Calculated properties

- Hf2SSe5Ta [Cm]: HSE06+D3(BJ) N(E) within ~0.2 eV of E_F 0.252 states/eV per atom
- BS4SrY [P2_1/m], Be at the B position, 1 out of 4: PBEsol energy of substitution -0.24 eV
- Ti4AuIn3 [P4/mmm], (110) surface, 10.4 Å film: r2SCAN N(E) within ~0.2 eV of E_F 1.077 states/eV per atom
- Ir2O6Sr [P-31m]: r2SCAN V/N 14.1 Å³/atom
- PdNb2S6 [C2/m], Mo substituting for Nb, 1 in 6: LDA N(E) within ~0.4 eV of E_F 0.207 states/eV per atom
- C4TaW2Zr [P2_1/m]: PBEsol (remark: without LO-TO splitting) ω_max(Γ) 728 cm^-1
- HfPo [P6_3/mmc], neutral vacant Po site, supercell size: 36 atoms: r2SCAN+D3(BJ) N(E) within ~0.4 eV of E_F 0.589 states/eV per atom
- SSe3Sr4 [P2/c], (0 1 0) facet, slab thickness = 8.7 Å: PBEsol surface formation energy 0.77 J/m2
- CdHg2Te4Zn [P-4m2], neutral interstitial Te, 32-atom host supercell, chemical potentials taken from the elemental phases: PET-OMAD-S+D3(BJ) (machine-learned potential) E_f 1.34 eV
- stannite CuInS4Zn2 [I-42m], (1 0 0) facet, slab thickness = 10.8 Å: HSE06 calculated bandgap 2.49 eV
- chalcocyanite (copper sulfate), neutral interstitial Cu, supercell size: 48 atoms: r2SCAN (remark: not the ground state) net μ_spin per cell 7 Bohr magnetons, largest local magnetic moment (spin contribution) 0.664 Bohr magnetons
- CN2Ti6 [P4_2/mnm], (0 0 1) facet, slab thickness = 18.2 Å: HSE06 E_vac − E_F 3.01 eV
- HfIr2Y [P4/mmm], (1 1 0) facet, slab thickness = 9.1 Å: r2SCAN N(E) within ~0.2 eV of E_F 0.599 states/eV per atom
- Ti2Ni9Zn [P4/mmm]: r2SCAN (remark: doubtful) N(E) within ~0.4 eV of E_F 0.599 states/eV per atom
- AuPt4Sc [F-43m]: PBEsol formation enthalpy -0.56 eV atom⁻¹
- RuTe2Zr6 [P31m], neutral Ru-on-Zr antisite (14-fold site), supercell size: 27 atoms: HSE06 N(E) within ~0.4 eV of E_F 0.537 states/eV per atom
- CaF6He2Zr [Fm-3m]: PET-MAD-S 1.6+D3(BJ) (machine-learned potential) incompressibility 54 GPa
- CoPSc [Pnma], (0 1 0) facet, slab thickness = 3.7 Å: PBEsol+DMFT largest lasting magnetic moment of any d shell in the paramagnetic regime 0.107 Bohr magnetons, max. instantaneous d moment 1.371 Bohr magnetons
- CdHg6Te8Zn [Pm]: HSE06 calculated bandgap 0.36 eV
- gadolinium pyrogermanate [C2/m], F at the O position (site 3 of 3), 1 out of 21: PBEsol energy of substitution 1.25 eV
- orthorhombic platinum silicide [Pnma], (1 1 0) facet, slab thickness = 6.1 Å: PBEsol E_vac − E_F 4.92 eV; vs experimental value: PtSi (Pnma): work function 5.4 eV (approximate mid-value of reported values)
- BaRh2Zn2 [I4/mmm]: r2SCAN V/N 20.4 Å³/atom
- BaMn2O14Si4Sr2 [C2]: HSE06 calculated width of the largest electronic gap close to E_F 3.636 eV, calculated E_LUMO − E_HOMO 3.636 eV, largest local magnetic moment (spin contribution) 3.484 Bohr magnetons
- Al2AsGaInP3 [Pm]: GW (G0W0@HSE06) calculated bandgap 2.35 eV
- MoRu6 [C2/m], (0 0 1) facet, slab thickness = 11.9 Å: HSE06 calculated bandgap 0.00 eV
- ClCs3F2 [P-3m1], (10-10) facet, slab thickness = 11.4 Å: LDA ionisation energy 5.59 eV
- Ga4SrY [I-4m2]: HSE06 (remark: doubtful: it includes the strain energy of another functional's geometry) formation enthalpy -0.58 eV atom⁻¹
- BiSbSe2Te [P2_1/m], two-dimensional crystal, layer count 2: HISS+SOC electron affinity χ 5.19 eV
- CuMoNi3Ru3 [Pmm2]: vdW-DF2 V/N 14.0 Å³/atom
- Al2CNNb4 [P-3m1], Bi at the Nb position (next to 3 C), 1 out of 16: LDA (remark: doubtful: it includes the strain energy of another functional's geometry) energy of substitution 5.55 eV
- HgMnO3 [R-3], neutral Hg-on-Mn antisite, 40-atom cell: r2SCAN+rVV10 calculated width of the largest electronic gap close to E_F 0.885 eV, calculated E_LUMO − E_HOMO 0.195 eV
- Np4OS3 [Pm-3m]: SevenNet-l3i5 (machine-learned potential) VRH shear modulus G 39.50 GPa, Young's modulus E in the Hill approximation 104.1 GPa, Γ-point frequency of the computational cell's topmost phonon branch 278.1 cm^-1, VRH Poisson's ratio 0.317, polycrystalline P-wave velocity 3.651 km/s, v_t (polycrystal) 1.889 km/s